{"compound": "YPt4Ge", "system": "film with its surfaces parallel to the (001) planes, about 14 Å thick (on the ordered crystal's own axes), with La for the outermost Y", "method": "HISS", "WF [eV]": 3.25}